Calculated properties

Task: estimate the DFT (r2SCAN) result for HfPdAs2 (P4/nmm).
Answer: interband ε2 (0.5 eV) 67, interband ε2 (0.75 eV) 29, interband ε2 (1 eV) 34, interband ε2 (1.25 eV) 37, interband ε2 (1.5 eV) 33 and interband ε2 (2 eV) 19

Q: What does r2SCAN+rVV10 give for CaPdBi2 (P4/nmm)?
A: The states at Fermi level with spin-orbit coupling is 0.45 per eV per atom.